hexagonal indium gallium nitride InGa2N3 (space group P63mc, No. 186), neutral missing Ga atom (site 1 of 2), 36-atom supercell
functional: DFT (PBEsol)
remark: doubtful: the moment doesn't fit the electron count, so bands are partly filled on this k-mesh
total magnetic moment per cell: 2.261 Bohr magnetons
largest on-site spin moment: 0.482 Bohr magnetons

trigonal LiIO3 (space group P3, No. 143), neutral missing I atom, 30-atom supercell
functional: DFT (r2SCAN)
total magnetic moment per cell: 1 Bohr magnetons
largest on-site spin moment: 0.088 Bohr magnetons